Task: estimate the r²SCAN result for Be3CaO4 (I-42m).
Answer: formation energy -2.7 eV per atom